Calculated properties

formula  system  method  remark  zero-point energy E_ZP [eV]
gaseous Bi(NH2)3⁻  doublet, anion of: triamidobismuth  ωB97X-D3(BJ)  the ion is at best metastable  1.999